At the r²SCAN level, GaNbO3 [Pca21] shows a formation energy from the elements of -2.35 eV atom⁻¹.
At the r²SCAN level, LiMnPtSn [F4̄3m, #216] shows a G-modulus of 44 GPa and a Young's modulus of 117 GPa.
At the r2SCANh level, BaCrRuH₆ [Cc, #9] shows a maximum local moment m_max of 2.80 μ_B, a μ_0M_s of 0.00 T and a FM stabilisation energy against the most favourable competing order of -33 meV per magnetic atom.
According to B3LYP, MgTa₂N₄ [Cc, #9] has a formation energy from the elements of -1.22 eV atom⁻¹.